Calculated properties

With DFT (r2SCAN), we obtain for triclinic TaCa$_{2}$Te$_{4}$ (No. 1) a formation energy from the elements of -1.2 eV/atom.